First-principles data

## amorphous Al0.31Ca0.25Si0.25B0.19Ox
r²SCAN with HSE06's shift results
remark: a learned potential made the glass
calculated E_Tauc: 6.34 eV
index of refraction at 633 nm: 1.608

## a-As0.5Te0.36Se0.14
r²SCAN with HSE06's shift results
remark: a learned potential made the glass; this method failed a lab check: Tauc gap, between like materials
calculated E_Tauc: 0.834 eV

## a-W0.21Te0.79O2.21
r²SCAN with HSE06's shift results
remark: a learned potential made the glass
calculated E_Tauc: 3.55 eV
index of refraction at 633 nm: 2.175

## amorphous Ge22Sb22Te32Se24
r²SCAN with HSE06's shift results
remark: a learned potential made the glass; this method failed a lab check: Tauc gap, between like materials
calculated E_Tauc: 0.857 eV

## amorphous Ta77Zr18Bi5 oxide
r²SCAN with HSE06's shift results
remark: a learned potential made the glass
calculated E_Tauc: 4.46 eV
index of refraction at 633 nm: 2.159

## a-Se0.59As0.31Te0.1
r²SCAN with HSE06's shift results
remark: a learned potential made the glass; this method failed a lab check: Tauc gap, between like materials
calculated E_Tauc: 1.38 eV

## amorphous Ge44Te24S18Se14
r²SCAN with HSE06's shift results
remark: a learned potential made the glass; this method failed a lab check: Tauc gap, between like materials
calculated E_Tauc: 0.828 eV

## a-La0.75Zr0.19Al0.06O1.59
r²SCAN with HSE06's shift results
remark: a learned potential made the glass
calculated E_Tauc: 5.15 eV
index of refraction at 633 nm: 2.089

## a-Ta0.74Si0.26O2.37
r²SCAN with HSE06's shift results
remark: a learned potential made the glass
calculated E_Tauc: 4.90 eV
index of refraction at 633 nm: 1.903

## a-Hf0.36Zr0.28Y0.2Sc0.16O1.82
r²SCAN with HSE06's shift results
remark: a learned potential made the glass
calculated E_Tauc: 5.30 eV
index of refraction at 633 nm: 2.095

## amorphous silicon calcium oxynitride (Si0.91Ca0.09O1.586N0.216)
r²SCAN with HSE06's shift results
remark: a learned potential made the glass
calculated E_Tauc: 6.18 eV
index of refraction at 633 nm: 1.569

## amorphous Ta63Ti27Nb10 oxide
r²SCAN with HSE06's shift results
remark: a learned potential made the glass
calculated E_Tauc: 4.23 eV
index of refraction at 633 nm: 2.177